clean RuAl(110), surface Ru atom (bonded to H, 6 Al and 4 Ru; level with the adsorbate-free surface's top heavy atom) beside reacted (benzene)(1,3-cyclohexadiene)ruthenium (split into C12H13Ru (on Al and Ru) and H (on Ru)), θ = 1.00 nm⁻² by RPBE ΔSCF on r²SCAN+rVV10 geometries (remark: its lab check passed, but had no case like this; other products may be lower) -> Ru 3d5/2 BE shift from the substrate signal -0.05 eV
clean Mo(110), Ru atom (in C8H10O2Ru; bonded to 6 C, and to 2 Mo of the surface) of reacted tricarbonyl(2,3-dimethylbutadiene)ruthenium (split into C8H10O2Ru (on Mo) and CO (on Mo)), θ = 0.89 nm⁻² by r²SCAN ΔSCF on r²SCAN+rVV10 geometries (remark: not checked against measurements; other products may be lower; less sure for a transition metal in a compound) -> core-level Ru 3d5/2 binding-energy shift (relative to Ru bonded to 7 C in gaseous Ru(dmbd)(CO)3, after adding the adsorbate-free surface's work function) -2.36 eV, initial-state part of the Ru 3d5/2 shift (relative to Ru bonded to 7 C in gaseous Ru(dmbd)(CO)3, after adding the adsorbate-free surface's work function) 0.24 eV, final-state (screening) part of the Ru 3d5/2 shift (relative to Ru bonded to 7 C in gaseous Ru(dmbd)(CO)3, after adding the adsorbate-free surface's work function) -2.60 eV
clean W(110), Ru atom (in C8H10O2Ru; bonded to 6 C, and to 2 W of the surface) of reacted tricarbonyl(2,3-dimethylbutadiene)ruthenium (split into C8H10O2Ru (on W) and CO (on W)), θ = 0.88 nm⁻² by PBEsol ΔSCF on r²SCAN+rVV10 geometries (remark: not checked against measurements; other products may be lower; less sure for a transition metal in a compound) -> core-level Ru 3d5/2 binding-energy shift (relative to Ru bonded to 7 C in gaseous Ru(dmbd)(CO)3, after adding the adsorbate-free surface's work function) -2.00 eV
Ir(111)-(2×2)-O (θ = 1/4, fcc sites), Ru atom (bonded to H and 10 C) of intact adsorbed Ru(EtCp)2, θ = 0.98 nm⁻² by RPBE ΔSCF on r²SCAN+rVV10 geometries (remark: not checked against measurements; partly dissociated, with a bond stretched by over 18%; less sure for a transition metal in a compound) -> core-level Ru 3d5/2 binding-energy shift (relative to Ru bonded to 10 C in gaseous Ru(EtCp)2, after adding the adsorbate-free surface's work function) 0.76 eV
clean Cu(111), Ru atom (bonded to 4 O, and to Cu of the surface) of intact adsorbed RuO4, θ = 1.14 nm⁻² by r²SCAN ΔSCF on r²SCAN+rVV10 geometries (remark: not checked against measurements; less sure for a transition metal in a compound) -> ΔEB(Ru 3d5/2) relative to Ru bound to 4 O in RuO₄(g), with the adsorbate-free work function φ added to the Fermi-referenced EB -9.18 eV, initial-state (IS) shift of the Ru 3d5/2 core-electron binding energy from that of Ru attached to 4 O in gaseous RuO₄, corrected by adding the adsorbate-free surface's work function -5.08 eV, core-hole screening part of ΔEB(Ru 3d5/2) relative to Ru coordinated by 4 O in RuO₄(g), with the adsorbate-free work function Φ added -4.10 eV
clean Pt(111), Ru atom (in C8H10O2Ru; bonded to 6 C, and to Pt of the surface) of the adsorbed product of the step Ru(dmbd)(CO)3 → Ru(dmbd)(CO)2* + CO* (dmbd = 2,3-dimethylbutadiene), θ = 0.94 nm⁻² by r²SCAN ΔSCF on r²SCAN+rVV10 geometries (remark: not checked against measurements; the program warned about the relaxation's electronic state; the product may have lower forms; less sure for a transition metal in a compound) -> core-level Ru 3d5/2 binding-energy shift (relative to Ru bonded to 7 C in gaseous Ru(dmbd)(CO)3, after adding the adsorbate-free surface's work function) -1.38 eV, initial-state part of the Ru 3d5/2 shift (relative to Ru bonded to 7 C in gaseous Ru(dmbd)(CO)3, after adding the adsorbate-free surface's work function) 1.13 eV, final-state (screening) part of the Ru 3d5/2 shift (relative to Ru bonded to 7 C in gaseous Ru(dmbd)(CO)3, after adding the adsorbate-free surface's work function) -2.51 eV
clean Ru(0001), Ru atom (in C10H9Ru; bonded to 10 C) of the adsorbed product of the step RuCp2 → C10H9Ru* + H* (RuCp2 dissociates at a C-H bond of a ring), θ = 0.99 nm⁻² by r²SCAN ΔSCF on r²SCAN+rVV10 geometries (remark: not checked against measurements; the product may have lower forms; less sure for a transition metal in a compound) -> core-level Ru 3d5/2 binding-energy shift (relative to Ru bonded to 10 C in gaseous RuCp2, after adding the adsorbate-free surface's work function) -0.49 eV, initial-state part of the Ru 3d5/2 shift (relative to Ru bonded to 10 C in gaseous RuCp2, after adding the adsorbate-free surface's work function) 1.64 eV, final-state (screening) part of the Ru 3d5/2 shift (relative to Ru bonded to 10 C in gaseous RuCp2, after adding the adsorbate-free surface's work function) -2.13 eV
OH-terminated α-cristobalite SiO₂(101) bearing 4.9 single Si–OH groups per square nanometer, Ru atom (in C7H9Ru; bonded to 5 C, and to 2 O of the surface) of the adsorbed product of the step O-H* + Ru(EtCp)(dmpd) → O-Ru(EtCp)* + Hdmpd (dmpd = 2,4-dimethylpentadienyl), θ = 0.61 nm⁻² by r²SCAN ΔSCF on r²SCAN+rVV10 geometries (remark: not checked against measurements; the product may have lower forms; less sure for a transition metal in a compound) -> core-level Ru 3d5/2 binding-energy shift (relative to Ru bonded to 10 C in gaseous Ru(EtCp)(dmpd)) 0.60 eV, initial-state part of the Ru 3d5/2 shift (relative to Ru bonded to 10 C in gaseous Ru(EtCp)(dmpd)) 0.57 eV, final-state (screening) part of the Ru 3d5/2 shift (relative to Ru bonded to 10 C in gaseous Ru(EtCp)(dmpd)) 0.03 eV
bare TiN(100), Ru atom (bonded to 4 O, and to N of the surface) of intact adsorbed RuO4, coverage 0.86 per nm² by PBEsol ΔSCF on r²SCAN+rVV10 geometries (remark: not checked against measurements; partly dissociated, with a bond stretched by over 18%; less sure for a transition metal in a compound) -> ΔEB(Ru 3d5/2) relative to Ru bound to 4 O in RuO₄(g), with the adsorbate-free work function φ added to the Fermi-referenced EB -11.55 eV
a-InGaZnO₄ (6.9 OH/nm²), Ru atom (in a molecule with no bond to the surface; bonded to 10 C) of intact adsorbed Ru(EtCp)2, θ = 0.86 nm⁻² by HSE06 ΔSCF on r²SCAN+rVV10 geometries (remark: not checked against measurements; one small patch, and a learned potential made the glass; the surface is metastable, as it has a lower form; less sure for a transition metal in a compound) -> core-level Ru 3d5/2 binding-energy shift (relative to Ru bonded to 10 C in gaseous Ru(EtCp)2) -0.28 eV